Calculated properties

orthorhombic Ni2ZrSi2 in Fmmm
functional: DFT (r2SCAN)
DOS within ~0.4 eV of E_F: 0.574 states/eV per atom